Q: What does HSE06 give for NaYbP2S6 (space group P-1)?
A: The calculated smallest valence-to-conduction band separation at the same k-point is 0.82 eV.

Q: What does HSE06 give for trigonal NdCaCsBr₆ (space group #163) (remark: 4f levels left out)?
A: The calculated smallest valence-to-conduction band separation at the same k-point is 5.70 eV.

Q: What does HSE06 give for orthorhombic UCe₂S₆ (space group #71)?
A: The calculated smallest valence-to-conduction band separation at the same k-point is 1.37 eV.

Q: What does HSE06 give for Cs3AgMg2Cl8 (space group P-3m1)?
A: The calculated smallest valence-to-conduction band separation at the same k-point is 5.23 eV and the calculated band-gap energy (incl. SOC) is 5.17 eV.

Q: What does GW (G₀W₀@r²SCAN) give for rhombohedral HoNaSe₂ (space group #166) (remark: 4f levels left out)?
A: The calculated smallest valence-to-conduction band separation at the same k-point is 4.44 eV, the spectral weight of the quasiparticle peak at the VBM is 0.79 and the Z_CBM is 0.81.

Task: estimate the HSE06 result for tetragonal Mo₂BiAgO₈ (space group #119).
Answer: calculated smallest valence-to-conduction band separation at the same k-point 3.45 eV, calculated band-gap energy (incl. SOC) 2.94 eV and calculated minimum direct band gap with spin-orbit coupling 3.03 eV

Task: estimate the r²SCAN+rVV10 result for monoclinic CaCO₃·6H₂O (space group #15).
Answer: calculated smallest valence-to-conduction band separation at the same k-point 5.63 eV

Q: What does HSE06 give for triclinic CrNaF₆ (space group #2)?
A: The calculated smallest valence-to-conduction band separation at the same k-point is 2.83 eV.